Sc5IrIn4 (P4/mmm) by HSE06 (remark: doubtful: it includes the strain energy of another functional's geometry) → energy of formation -0.7 eV per atom